{"formula": "β-Si3N4", "sg": "P63/m", "case": "B on Si's site next to C on Si's site, charge 0, spin 1/2, about C1 symmetry, nucleus: N with 2 Si at 1.72 Å, with the most spin", "xc": "hybrid DFT (HSE06)", "¹⁴N A-tensor eigenvalue of smallest magnitude [MHz]": -12.7, "¹⁴N HFC principal value A_ii (second largest in magnitude) [MHz]": -13.4, "¹⁴N hyperfine A-tensor eigenvalue with the largest absolute value [MHz]": 98.8, "core-polarization contribution to the ¹⁴N isotropic hyperfine coupling constant [MHz]": -36.8}